{"compound": "rhombohedral BiMoN2", "space_group": "R-3m", "method": "MACE-MPA-0 (machine-learned potential)", "remark": "doubtful: it relaxed to a cell whose proportions differ from the given one's by over 8%", "lowest optical phonon at the zone centre (negative if imaginary) [cm⁻¹]": -255.1}
{"compound": "rhombohedral Hf3Ti2C2N3", "space_group": "R3m", "method": "MACE-MPA-0 (machine-learned potential)", "lowest optical phonon at the zone centre (negative if imaginary) [cm⁻¹]": 77.23}
{"compound": "Mg5Ir6Al", "space_group": "Immm", "method": "MACE-MPA-0 (machine-learned potential)", "lowest optical phonon at the zone centre (negative if imaginary) [cm⁻¹]": 58.28}
{"compound": "trigonal AgCoCu2Al6", "space_group": "P3m1", "method": "PET-OMat-S (machine-learned potential)", "lowest optical phonon at the zone centre (negative if imaginary) [cm⁻¹]": 74.40}
{"compound": "hexagonal ScTiPt", "space_group": "P-62m", "method": "PET-OMat-S (machine-learned potential)", "lowest optical phonon at the zone centre (negative if imaginary) [cm⁻¹]": 68.57}
{"compound": "hexagonal Lu2CN2O2", "space_group": "P6_3/mmc", "method": "MACE-MPA-0 (machine-learned potential)", "lowest optical phonon at the zone centre (negative if imaginary) [cm⁻¹]": 32.00}
{"compound": "orthorhombic Y2Cu2Cd", "space_group": "Immm", "method": "PET-OMat-S (machine-learned potential)", "lowest optical phonon at the zone centre (negative if imaginary) [cm⁻¹]": 91.34}
{"compound": "CuInGe2O6", "space_group": "R3", "method": "MACE-MPA-0 (machine-learned potential)", "lowest optical phonon at the zone centre (negative if imaginary) [cm⁻¹]": 86.75}
{"compound": "rhombohedral Pb4MgS2Se3", "space_group": "R-3m", "method": "PET-OMat-S (machine-learned potential)", "lowest optical phonon at the zone centre (negative if imaginary) [cm⁻¹]": 30.20}
{"compound": "tetragonal Sr2Ru4CuSb3", "space_group": "P-4m2", "method": "SevenNet-l3i5 (machine-learned potential)", "lowest optical phonon at the zone centre (negative if imaginary) [cm⁻¹]": -25.95}
{"compound": "ZrFe2In", "space_group": "P4/mmm", "method": "DFT (r2SCAN)", "remark": "doubtful: it relaxed to a cell whose proportions differ from the given one's by over 8%", "lowest optical phonon at the zone centre (negative if imaginary) [cm⁻¹]": 103.9}
{"compound": "orthorhombic Sc4In3Ge", "space_group": "Pmm2", "method": "MACE-MPA-0 (machine-learned potential)", "lowest optical phonon at the zone centre (negative if imaginary) [cm⁻¹]": 39.27}
{"compound": "tetragonal ordered FeSn0.8Si0.2", "space_group": "P4/mmm", "method": "PET-OMat-S (machine-learned potential)", "lowest optical phonon at the zone centre (negative if imaginary) [cm⁻¹]": 31.13}
{"compound": "TiTa3Nb2Ru6", "space_group": "P4mm", "method": "DFT (PBEsol)", "lowest optical phonon at the zone centre (negative if imaginary) [cm⁻¹]": 37.46}
{"compound": "tetragonal ordered Ge0.875Si0.125", "space_group": "P-4m2", "system": "uniaxial [100] strain of +2%, laterally clamped", "method": "DFT (r2SCAN)", "lowest optical phonon at the zone centre (negative if imaginary) [cm⁻¹]": 76.56}
{"compound": "BaLi2GeS4", "space_group": "I-42m", "method": "PET-OMAD-S (machine-learned potential)", "lowest optical phonon at the zone centre (negative if imaginary) [cm⁻¹]": 88.34}
{"compound": "monoclinic PtMoSe4", "space_group": "C2/m", "method": "r²SCAN+rVV10", "lowest optical phonon at the zone centre (negative if imaginary) [cm⁻¹]": -52.87}
{"compound": "half-Heusler YNiBi", "space_group": "F-43m", "system": "+2% biaxial strain in the (001) plane, other dimensions held", "method": "DFT (r2SCAN)", "lowest optical phonon at the zone centre (negative if imaginary) [cm⁻¹]": 133.4}
{"compound": "monoclinic Nb2PdS4", "space_group": "C2/m", "method": "PET-MAD-S 1.6 (machine-learned potential)", "lowest optical phonon at the zone centre (negative if imaginary) [cm⁻¹]": 80.21}
{"compound": "hexagonal TiNi5", "space_group": "P6_3/mmc", "method": "MEAM (force field)", "lowest optical phonon at the zone centre (negative if imaginary) [cm⁻¹]": 47.70}
{"compound": "monoclinic YAgAl", "space_group": "C2/m", "method": "DFT (PBEsol)", "lowest optical phonon at the zone centre (negative if imaginary) [cm⁻¹]": 81.41}
{"compound": "MnFeCoPt", "space_group": "I-4m2", "method": "DFT (PBEsol)", "remark": "not the ground state", "lowest optical phonon at the zone centre (negative if imaginary) [cm⁻¹]": 153.7}
{"compound": "monoclinic Ta2Ir3Co3", "space_group": "Pm", "method": "PET-OMat-S (machine-learned potential)", "lowest optical phonon at the zone centre (negative if imaginary) [cm⁻¹]": 84.30}
{"compound": "tetragonal InAlPSb", "space_group": "P-4m2", "method": "DFT (PBEsol)", "lowest optical phonon at the zone centre (negative if imaginary) [cm⁻¹]": 46.31}
{"compound": "La3RuPb", "space_group": "Pm-3m", "method": "PET-OMAD-S (machine-learned potential)", "lowest optical phonon at the zone centre (negative if imaginary) [cm⁻¹]": -49.38}
{"compound": "orthorhombic Ru2Pt4CoCu", "space_group": "C222", "method": "MACE-MPA-0 (machine-learned potential)", "lowest optical phonon at the zone centre (negative if imaginary) [cm⁻¹]": 71.15}
{"compound": "CsInCuSe2", "space_group": "Cmme", "method": "MACE-MPA-0 (machine-learned potential)", "remark": "doubtful: it relaxed to a cell whose proportions differ from the given one's by over 8%", "lowest optical phonon at the zone centre (negative if imaginary) [cm⁻¹]": -40.90}
{"compound": "orthorhombic TiCoCu", "space_group": "Cmcm", "method": "MACE-MPA-0 (machine-learned potential)", "lowest optical phonon at the zone centre (negative if imaginary) [cm⁻¹]": 60.75}
{"compound": "hexagonal YZn2Al", "space_group": "P6_3/mmc", "method": "hybrid DFT (HSE06)", "lowest optical phonon at the zone centre (negative if imaginary) [cm⁻¹]": 90.84}
{"compound": "tetragonal Ti4PdCu", "space_group": "I422", "method": "PET-OMat-S (machine-learned potential)", "lowest optical phonon at the zone centre (negative if imaginary) [cm⁻¹]": 89.52}
{"compound": "RuCo4Ni3", "space_group": "C2/m", "method": "SevenNet-l3i5 (machine-learned potential)", "lowest optical phonon at the zone centre (negative if imaginary) [cm⁻¹]": 92.84}
{"compound": "rhombohedral CaBi2TiO6", "space_group": "R3", "method": "SevenNet-l3i5 (machine-learned potential)", "lowest optical phonon at the zone centre (negative if imaginary) [cm⁻¹]": 84.33}